Calculated properties

crystal & system & functional & remark & log10 r (r in s⁻¹ per free site) from the gas phase at 1 Torr, 25 °C & log10 r (r in s⁻¹ per free site) from the gas phase at 1 Torr, 250 °C & log10 r (r in s⁻¹ per free site) from the gas phase at 1 Torr, 600 °C & log10 of the first-order rate constant in s⁻¹ for reaction of the adsorbed reactant at 25 °C & log10 of the first-order rate constant in s⁻¹ for reaction of the adsorbed reactant at 250 °C \\
\hline
Si(111) whose top-layer Si atoms each carry one H & etch step (*Si)3SiF + HCl(g) → (*Si)2SiClF + *SiH (HCl breaking the Si-Si back bond), 1.15 nm² supercell & transition-state theory on ωB97M-V//r2SCAN+rVV10 & r2SCAN+rVV10 missed its lab check on barriers & -26.9 & -14.1 & -7.1 & -20.7 & -6.7 \\